Computed values

crystal, case, method, remark, energy relative to 0.875 perovskite SrTiO3 + 0.125 perovskite LaScO3 [meV per formula unit]
perovskite SrTiO3 with 1 La for Sr and 1 Sc for Ti in 8 formula units, "one quasi-random cell, stress-free", DFT (PBEsol), not checked against measurements, 23.4